Calculated properties

Q: What does revTPSS give for the (11-20) surface of Al2PAs (R3m) (13.8 Å film) (remark: doubtful: it includes the strain energy of another functional's geometry)?
A: The surface energy is 0.82 J/m^2.

Q: What does DFT (PBEsol) give for the ordered Hf0.5Zr0.5C (110) surface (#123) (t_film = 11.6 Å)?
A: The surface energy is 1.89 J/m^2.

Task: estimate the DFT (r2SCAN) result for the (100) facet of WAs2 (tungsten diarsenide) (#12) (t_film = 12.0 Å) (remark: doubtful: it includes the strain energy of another functional's geometry).
Answer: surface energy 1.22 J/m^2

Q: What does DFT (PBE) give for the (001) facet of Fe (iron) (#225) (t_film = 8.5 Å) (remark: doubtful: it includes the strain energy of another functional's geometry)?
A: The surface energy is 3.40 J/m^2.
Measurements on Fe (Im-3m) find a mean surface energy of 1.95 J/m² (in ultra high vacuum or helium).

Q: What does DFT (PBE) give for the (10-10) surface of MoRuP (P-62m) (5.2 Å film)?
A: The surface energy is 2.50 J/m^2.

Q: What does DFT (PBEsol) give for the BaAlSiH (11-20) surface (#156) (t_film = 10.8 Å)?
A: The surface energy is 0.92 J/m^2.

Q: What does DFT (r2SCAN) give for the ordered Ta0.5Nb0.5N (100) surface (#44) (t_film = 5.9 Å) (remark: doubtful: it includes the strain energy of another functional's geometry)?
A: The surface energy is 3.21 J/m^2.

Q: What does SCC-DFTB (tight binding) give for the 2H-silver (0001) surface (t_film = 14.4 Å)?
A: The surface energy is 1.06 J/m^2.
In the lab, Ag (Fm-3m) shows a mean surface energy of 1.14 J/m² (crystal-vapor).

Task: estimate the DFT (PBEsol) result for the (100) surface of BaH2 (Pnma) (9.9 Å film).
Answer: surface energy 0.44 J/m^2

Q: What does MACE-MPA-0 (machine-learned potential) give for the (010) surface of WMoC (Pna21) (9.1 Å film)?
A: The surface energy is 3.23 J/m^2.

Q: What does DFT (PBEsol) give for the ordered Mg0.75Zn0.25O (11-20) surface (#166) (t_film = 7.5 Å)?
A: The surface energy is 2.13 J/m^2.

Task: estimate the PET-OMAD-S (machine-learned potential) result for the scheelite lanthanum niobate (001) surface (t_film = 5.9 Å).
Answer: surface energy 0.34 J/m^2

Q: What does DFT (LDA) give for the B2 FeCo (110) surface (#221) (t_film = 8.0 Å) (remark: doubtful: it includes the strain energy of another functional's geometry)?
A: The surface energy is 2.88 J/m^2.

Task: estimate the DFT (PBE) result for the PdPb2Sn2 (100) surface (#13) (t_film = 18.1 Å).
Answer: surface energy 0.27 J/m^2

Q: What does DFT (PBE) give for the TiNbGe2 (010) surface (#65) (t_film = 9.4 Å) (remark: doubtful: it includes the strain energy of another functional's geometry)?
A: The surface energy is 1.02 J/m^2.

Q: What does DFT (r2SCAN) give for the Zr2TiNbN4 (010) surface (#12) (t_film = 6.3 Å) (remark: doubtful: it includes the strain energy of another functional's geometry)?
A: The surface energy is 2.69 J/m^2.

Q: What does DFT (r2SCAN) give for the (11-20) surface of TaNb3C4 (R-3m) (7.9 Å film) (remark: doubtful: it includes the strain energy of another functional's geometry)?
A: The surface energy is 3.36 J/m^2.

Q: What does DFT (PBE) give for the ordered Cd0.5Zn0.5O (11-20) surface (#156) (t_film = 6.9 Å)?
A: The surface energy is 0.63 J/m^2.

Task: estimate the DFT (LDA) result for the tetragonal germanium dioxide (101) surface (t_film = 4.8 Å) (remark: doubtful: it includes the strain energy of another functional's geometry).
Answer: surface energy 1.30 J/m^2

Q: What does DFT (r2SCAN) give for the alpha-nickel(II) sulfide (10-10) surface (#194) (t_film = 6.0 Å) (remark: doubtful: it includes the strain energy of another functional's geometry)?
A: The surface energy is 0.48 J/m^2.

Task: estimate the DFT (PBEsol) result for the Cd2HgF6 (100) surface (#71) (t_film = 3.8 Å).
Answer: surface energy 0.44 J/m^2

Task: estimate the rigid-ion Morse (force field) result for the ordered Zr0.5Ti0.5O2 (001) surface (#13) (t_film = 7.7 Å).
Answer: surface energy 1.44 J/m^2

Q: What does DFT (PBEsol) give for the (10-10) surface of Pt2CuAl6 (P-3m1) (3.6 Å film) (remark: doubtful: it includes the strain energy of another functional's geometry)?
A: The surface energy is 1.67 J/m^2.

Task: estimate the PET-OMat-S (machine-learned potential) result for the KLi2PS4 (100) surface (#121) (t_film = 9.8 Å).
Answer: surface energy 0.25 J/m^2

Q: What does DFT (r2SCAN) give for the (110) surface of rock-salt HfC (Fm-3m) (9.8 Å film) (remark: doubtful: it includes the strain energy of another functional's geometry)?
A: The surface energy is 3.92 J/m^2.
In the lab, HfC (phase not stated) shows a mean surface energy of 2.13 J/m² (1723 K, multiphase equilibrium).

Q: What does DFT (PBE) give for the TaGa2Al (100) surface (#119) (t_film = 3.8 Å) (remark: doubtful: it includes the strain energy of another functional's geometry)?
A: The surface energy is 1.79 J/m^2.

Task: estimate the DFT (PBE) result for the CuPt-ordered Al0.5Ga0.5As (11-20) surface (t_film = 10.2 Å).
Answer: surface energy 0.65 J/m^2

Task: estimate the PET-OMat-S (machine-learned potential) result for the (100) surface of NaAlGe (P4/nmm) (8.4 Å film).
Answer: surface energy 0.55 J/m^2

Task: estimate the PET-MAD-S 1.6 (machine-learned potential) result for the AuCuSn2 (11-20) surface (#164) (t_film = 6.5 Å).
Answer: surface energy 0.83 J/m^2

Q: What does DFT (PBE) give for the (001) facet of AlPO4 (aluminum phosphate) (#4) (t_film = 4.5 Å)?
A: The surface energy is 0.43 J/m^2.

Task: estimate the PET-OMAD-S (machine-learned potential) result for the (010) surface of InAl2Sb3 (Imm2) (20.2 Å film).
Answer: surface energy 0.59 J/m^2

Task: estimate the DFT (PBEsol) result for the Heusler TiFe2Sn (110) surface (t_film = 10.5 Å) (remark: doubtful).
Answer: surface energy 2.35 J/m^2